a-InZnO (In:Zn = 2:1), O atom (bonded to 2 In and 2 Zn; 3.09 Å from the defect) at interstitial H (charge -1; as a hydroxyl; nearest metals In at 2.4 Å, In at 2.5 Å, Zn at 2.6 Å, In at 2.7 Å and In at 2.8 Å) | r2SCAN (remark: not checked against measurements; a learned potential made the glass; it may ionize in a larger cell; metals trap two of the electrons, and in HSE06 such forms are almost never as stable as charge +1; includes a lasting rearrangement of the glass; without the cell's charged background, about 0.2 eV higher per unit of positive charge; with the core hole its sign may differ) | initial-state chemical shift of the O 1s binding energy from its mean in the defect-free film: 0.28 eV | initial-state contribution to the O 1s binding energy shift, referenced to the same atom with no defect present: -0.10 eV
a-GaZnO (Ga:Zn = 2:1), O atom (bonded to 2 Ga and 1 Zn; 2.65 Å from the defect) at interstitial H (charge -1; as a hydroxyl; nearest metals Zn at 2.2 Å, Zn at 2.5 Å, Ga at 2.5 Å, Ga at 2.7 Å and Ga at 2.7 Å) | r2SCAN (remark: not checked against measurements; a learned potential made the glass; the structure isn't a minimum in HSE06; metals trap two of the electrons; includes a lasting rearrangement of the glass; without the cell's charged background, about 0.2 eV higher per unit of positive charge; with the core hole its sign may differ) | initial-state chemical shift of the O 1s binding energy from its mean in the defect-free film: -0.04 eV | initial-state contribution to the O 1s binding energy shift, referenced to the same atom with no defect present: -0.06 eV
a-GaZnO (Ga:Zn = 5:1), O atom (bonded to 2 Ga and 1 Zn; 2.66 Å from the defect) at an O vacancy holding one H (charge -1; as H on metal; the missing O was bonded to 2 Ga and 1 Zn; nearest metals Ga at 1.6 Å, Ga at 1.6 Å, Zn at 2.3 Å, Ga at 2.9 Å and Ga at 3.1 Å) | r2SCAN (remark: not checked against measurements; a learned potential made the glass; metals trap two of the electrons; without the cell's charged background, about 0.2 eV higher per unit of positive charge; with the core hole its sign may differ) | initial-state chemical shift of the O 1s binding energy from its mean in the defect-free film: 0.05 eV | initial-state contribution to the O 1s binding energy shift, referenced to the same atom with no defect present: -0.05 eV
a-InGaO (In:Ga = 1:5), O atom (bonded to 1 In and 2 Ga; 2.96 Å from the defect) at an O vacancy with two H 3.9 and 4.1 Å away (charge 0; as two H on metals; the missing O was bonded to 3 Ga; the metals nearest to the vacant site are Ga at 2.1 Å, Ga at 2.1 Å, Ga at 2.8 Å, Ga at 2.9 Å and Ga at 2.9 Å) | r2SCAN (remark: not checked against measurements; a learned potential made the glass; includes a lasting rearrangement of the glass; with the core hole its sign may differ) | initial-state chemical shift of the O 1s binding energy from its mean in the defect-free film: -0.48 eV | initial-state contribution to the O 1s binding energy shift, referenced to the same atom with no defect present: 0.05 eV